Computed values

According to RPBE, the (11-20) facet of LiNbO3-type lithium tantalate (7.7 Å film) has an electron affinity of 3.69 eV. At the MACE-MPA-0 (machine-learned potential) level, CoNi4Si5 (Cmmm) shows a highest zone-centre vibration of the computed cell of 323.6 cm⁻¹. At the HSE06@PBE level, the (010) facet of GeSiN2O (Cc, #9) (11.2 Å film) shows an ionization potential of 7.50 eV. According to DFT (PBEsol), a Mg dopant on a Sc site in C15 ScFe2 (1 in 8) has a lattice constant a of 6.848 Å, a mean distance from the doped site to its 16 nearest neighbours of 2.862 Å and a change in volume per atom of -0.524 %. According to TPSS, a Ga dopant on a Si site (site 2 of 5) in Si5C3Ge2 (Cm, #8) (1 in 15) has a density of states within about 0.4 eV of the Fermi level of 0.173 states/eV per atom. At the r2SCAN meta-GGA level, the (111) surface of cubic BaCl2 (Fm-3m) (12.8 Å film) shows an electron affinity of 1.34 eV. According to r2SCAN meta-GGA, Rb4F2BrCl (P4/m, #83) (remark: doubtful) has a hole mass (harmonic mean over directions) of 1.288 m_e. According to DFT (PBE), a slab model of the (0001) surface of silicon nitride (Si3N4) (about 7 Å thick, with Sb for the outermost N) has an electron affinity of 3.64 eV.